Computed values

amorphous InGaZnO4 with a low mass density of 5.53 g cm⁻³, O atom (bonded to 2 In and 1 Ga; 2.23 Å from the defect) at an O vacancy (charge +2; the missing O was bonded to 2 In, 1 Ga and 1 Zn; nearest metals Ga at 2.0 Å, Zn at 2.0 Å, In at 2.2 Å, In at 2.7 Å and In at 2.8 Å)
functional: LAK on r2SCAN geometries
remark: such values missed their lab check; a learned potential made the glass
C_Q (e²qQ/h) of ¹⁷O: 6.32 MHz